DFT-r2SCAN gives the (111) surface of NiPdTe in Pnma (spin-unpolarized) an E_vac − EF of 4.78 eV.